Simulation summary

We ran r²SCAN+rVV10 on WMoSe2S2 (space group P-6m2) and found that its average Bader volume per W atom is 13.9 Å^3, its average Bader volume per Mo atom is 12.7 Å^3, its average Bader volume per Se atom is 23.1 Å^3 and its average Bader volume per S atom is 21.6 Å^3.
When Mg₁₇Zn₁₁Al (space group Cm) is calculated with r2SCAN, the average Bader volume per Mg atom is 7.8 Å^3, the average Bader volume per Zn atom is 33.0 Å^3 and the average Bader volume per Al atom is 33.9 Å^3.